First-principles data

CoLi7 (Fm-3m)
functional: HSE12
remark: not the ground state; doubtful
volume: 18.2 Å³ per atom

tetragonal Y₂Pt₄ZnGa₃ (No. 115), ε_[110] = -1.2%, uniaxial
functional: GGA-PBEsol
volume: 17.8 Å³ per atom

orthorhombic Cs₆O₂ClBr (No. 65)
functional: HSE
volume: 37.8 Å³ per atom

Hf3Zr3PtLi (R3)
functional: r²SCAN
volume: 20.4 Å³ per atom

monoclinic AgZnGaSe₃ (No. 8), ε_[010] = +1.5%, uniaxial
functional: HSE
volume: 24.6 Å³ per atom

tetragonal Ge₃SnSe₂Te₂ (No. 99), ε_[110] = +1.6%, uniaxial
functional: GGA-PBEsol
volume: 25.6 Å³ per atom

orthorhombic BaZn₂ (No. 74)
functional: HSE
volume: 27.0 Å³ per atom

orthorhombic CdHg₃S₄ (No. 42)
functional: HSE
volume: 26.0 Å³ per atom